Computed values

[PBEsol ΔSCF on r2SCAN+rVV10 geometries] α-cristobalite SiO2(101) surface with 4.9 single silanol groups per nm², C atom (in C7H12NZr; bonded to 3 H and N; one of 2 alike) of the adsorbed product of the step O-Zr(C5H5)(NMe2)2* → O-ZrH(C5H5)(NMe2)* + MeN=CH2 (earlier: ZrCp(NMe2)3 binds at O-H and loses NMe2 as HNMe2), coverage 0.61 per nm² (remark: its lab check passed, but had no case like this; the product may have lower forms): carbon 1s ionisation energy referred to the adsorbate-free surface's vacuum level after calibration against a single measured line = 290.91 eV